{"compound": "ZrPdP", "space_group": "#189", "method": "vdW-DF2", "average DOS within approximately ±0.2 eV of the Fermi level [states/eV per atom]": 0.726}
{"compound": "ordered In2.5Ga0.5PBi2", "space_group": "#5", "method": "vdW-DF2", "volume per atom [A^3/atom]": 37.3}
{"compound": "ordered Hf0.75Ti0.25P", "space_group": "#156", "method": "TM", "E_form [eV/atom]": -1.33}
{"compound": "ordered ZnTe0.5Se0.5", "space_group": "#8", "system": "+1.6% biaxial strain in the (001) plane", "method": "DFT-r2SCAN", "remark": "without LO-TO splitting", "highest phonon wavenumber at q = 0 (without LO–TO splitting) [1/cm]": 232}